Calculated properties

| Compound | Case | Method | Result |
|---|---|---|---|
| Si2Cl6 adsorbed on Si-terminated hexagonal MoSi2(10-11) | - | rev-vdW-DF2 | internal Cl-Si bond length of the adsorbate 2.05 Å; length of the Si–Si bond in the adsorbed state 2.35 Å |
| SiH2Cl2 adsorbed on Si-terminated C54-TiSi2(111) precovered with 8.8 Si per nm² | 1.36 nm² cell | rev-vdW-DF2 | internal Cl-Si bond length of the adsorbate 2.06 Å; internal Si-H bond length of the adsorbate 1.48 Å |